First-principles data

crystal & symmetry & system & theory & remark & computed bandgap energy [eV] \\
\hline
Ca$_2$LiNSe & No. 12 & - & GGA-PBEsol & doubtful: it relaxed to a cell whose proportions differ from the given one's by over 8% & 0.7 \\
CuPd$_3$Ba$_3$ & - & (001) film, slab thickness of about 15 Å, surface indexed in the ordered cell & HSEsol+SOC & - & 0.0 \\
LaRuGe3 & I4mm & (100) surface, 4.4 Å film & HSE03+SOC & - & 0.0 \\
ReW$_2$S$_4$Se$_2$ & No. 8 & sheet, 2 monolayers & HSE06+D3(BJ) & - & 0.0 \\